Formula	Functional	Remark	Electron barrier [eV]	Hole barrier [eV]
HfO2(001) [Pbca] with a CuTe(001) [Pmmn] overlayer	r2SCAN+rVV10 with HSE06 band edges	this method failed a lab check: a barrier's change between two metals on one substrate	1.74	4.27
Hf5Si3/Si(001) stack, with segregated Y	r2SCAN with HSE06 band edges	this method failed its lab check	0.28	0.83